Calculated properties

PET-MAD-S 1.6 (machine-learned potential) run on Y5Cu4Ga (space group P4/mmm, No. 123) (remark: without LO-TO splitting) finished: highest optical phonon frequency at Γ = 169 cm-1
PET-OMat-S (machine-learned potential) run on RhAu2Zn3 (space group P4/mmm, No. 123) (remark: without LO-TO splitting) finished: highest optical phonon frequency at Γ = 191 cm-1
PBEsol run on LaIrSn3 (space group I4mm) (remark: without LO-TO splitting) finished: highest optical phonon frequency at Γ = 222 cm-1
PET-OMat-S (machine-learned potential) run on Cs2CdAsH (space group P21/m, No. 11) (remark: without LO-TO splitting) finished: highest optical phonon frequency at Γ = 1092 cm-1